DFT results

[HSE06@PBE] monoclinic lithium disilicate (P2): calculated max. energy gap near E_F = 6.970 eV, calculated energy gap between occupied and unoccupied states = 6.970 eV
[r2SCAN+rVV10] rhombohedral boron phosphide (R3m): calculated max. energy gap near E_F = 1.010 eV, calculated energy gap between occupied and unoccupied states = 1.010 eV; vs experiment: BP (F-43m): band gap 2.1 eV